formula, system, functional, remark, "log10 of the site-normalized net reaction rate in s⁻¹ at 150 °C, with competing channels neglected", "log10 of the site-normalized net reaction rate in s⁻¹ at 250 °C, with competing channels neglected", "log10 of the site-normalized net reaction rate in s⁻¹ at 350 °C, with competing channels neglected", "log10 of the site-normalized net reaction rate in s⁻¹ at 450 °C, with competing channels neglected"
"methylated amorphous SiO2 (a model of SiOCH), with 2.8 Si-CH3 and 1.4 OH per nm², carrying the product of O-H* + Ru(cymene)(chd) → O-Ru(cymene)(chd·H)*", "reaction Ru(cymene)(chd·H)* + H2 → Ru(chd·H)(H2)* + cymene (with further changes of bonds), 1.45 nm² slab cell, gas phase at 10 Pa", transition-state theory on optB88-vdW//r2SCAN+rVV10, not checked against measurements; a lower path may exist; one patch of a glass that a learned potential made; other bonds change too; the slab may have a lower form; with estimated vibrations, -11.4, -8.5, -6.5, -5.1